Simulation summary

LiMgMn3Si8B48 (space group Pm) (transition: Curie) was studied in r²SCAN, where its energy of disordered spins above the order equals 26 meV per spin, its share of their size that disordered spins keep equals 100 % and its change of pressure as the spins disorder equals 0.0 GPa. Within r²SCAN, Ga5Fe12V6Ge (space group #65) (transition: Néel) is found to have an energy of disordered spins above the order of 129 meV per spin, a share of their size that disordered spins keep of 81 % and a change of pressure as the spins disorder of -2.8 GPa.